Calculated properties

* monoclinic hafnium dioxide in P2_1/c, #14, Ba–W defect pair (Ba(Hf)–W(Hf)), charge -1, spin 1/2, about C1 symmetry, nucleus: Ba with 8 O at 2.36 to 3.36 Å, part of the defect, 3.69 Å from the atom with the most spin: HSE06 quadrupole coupling constant eQV_zz/h of ¹³⁷Ba 111 MHz, quadrupolar asymmetry parameter ηQ 0.77, N↑ − N↓ in the atom's Voronoi cell -0.001 electrons, atomic p spin population ρp (PAW sphere) -0.001 electrons